With PBEsol on HSE06 geometries, we obtain for Zr-site Os in monoclinic zirconium oxide [P21/c] (charge +1, spin 3/2, about C1 symmetry, nucleus: Zr with 7 O at 2.04 to 2.25 Å, 3.22 Å from the atom with the most spin) (remark: not checked against measurements; the sign means little, as η is near 1) a quadrupole coupling eQVzz/h of ⁹¹Zr of -17.9 MHz.

Calculations on the transfer of one chlorine atom from NiCl2* to the surface, leaving NiCl*, on H-modified NiAl(110) (Al/Ni-terminated, 12.8 preadsorbed H/nm²) (0.94 nm² of surface per periodic cell) with harmonic transition-state theory on rev-vdW-DF2 (remark: this method missed its lab check on clean surfaces' barriers; the layer rearranges into a higher form than its reference, and a lower one may exist; the barrier may be too high, as the path starts above the reactants' lowest state; the saddle has no imaginary mode on a rigid slab) yield a log10 of the forward rate constant in s⁻¹ (200 °C) of 8.1, a log10 of the forward rate constant in s⁻¹ (300 °C) of 8.9 and a log10 of the forward rate constant in s⁻¹ (400 °C) of 9.5.